compound; symmetry; case; method; remark; result
HfZrS3Te; Cm; +0.75% (100) biaxial strain; rVV10; -; lowest optical phonon at the zone centre (negative if imaginary) 57.78 cm⁻¹
Sc2SiTe; R-3m; +2% biaxial strain in the (10-10) plane, other dimensions held; DFT (PBEsol); -; lowest optical phonon at the zone centre (negative if imaginary) 128.4 cm⁻¹
CeTaSbO; P4/nmm; -; SevenNet-l3i5 (machine-learned potential); -; lowest optical phonon at the zone centre (negative if imaginary) 57.31 cm⁻¹
CuInSn2O6; R3; -; MACE-MPA-0 (machine-learned potential); -; lowest optical phonon at the zone centre (negative if imaginary) 78.98 cm⁻¹
YTiPdCu; F-43m; -; DFT (PBEsol); -; lowest optical phonon at the zone centre (negative if imaginary) 65.44 cm⁻¹
TiPdCuIn; F-43m; -; DFT (r2SCAN); -; lowest optical phonon at the zone centre (negative if imaginary) 113.4 cm⁻¹
Rb2PbCd2Se4; C2/m; +3% strain applied along the [010] axis; DFT (r2SCAN); -; "lowest optical phonon at the zone centre (negative if imaginary) 24.94 cm⁻¹; mean electronic relative permittivity 5.657; long-wavelength refractive index (mean over directions) 2.379"
TlCdRhI6; P312; -; PET-MAD-S 1.6 (machine-learned potential); -; lowest optical phonon at the zone centre (negative if imaginary) 11.58 cm⁻¹
CsMgSbCl6; P312; -; PET-OMat-S (machine-learned potential); -; lowest optical phonon at the zone centre (negative if imaginary) 36.56 cm⁻¹
SrFe2Sb2; P-3m1; -; hybrid DFT (HSE06); doubtful: it relaxed to a cell whose proportions differ from the given one's by over 8%; lowest optical phonon at the zone centre (negative if imaginary) -216.5 cm⁻¹
NbWSiC3; P3m1; -1.6% (10-10) biaxial strain; PET-OMat-S (machine-learned potential); -; lowest optical phonon at the zone centre (negative if imaginary) 54.32 cm⁻¹
Ta7Pt; I4/mmm; -1.5% strain along [100], no Poisson relaxation; PET-MAD-S 1.6 (machine-learned potential); -; lowest optical phonon at the zone centre (negative if imaginary) 99.19 cm⁻¹
Rb3LiI8; Cm; -; DFT (PBEsol); -; "lowest optical phonon at the zone centre (negative if imaginary) -108.1 cm⁻¹; mean electronic relative permittivity 5.991; long-wavelength refractive index (mean over directions) 2.448"
ZrRuNiMg; F-43m; -; MACE-MPA-0 (machine-learned potential); -; lowest optical phonon at the zone centre (negative if imaginary) 170.6 cm⁻¹
ScTiFe4; F-43m; -; BEEF-vdW; doubtful; lowest optical phonon at the zone centre (negative if imaginary) 179.5 cm⁻¹
rutile iridium dioxide; -; -1% strain applied along the [100] axis; DFT (PBEsol); -; lowest optical phonon at the zone centre (negative if imaginary) 176.7 cm⁻¹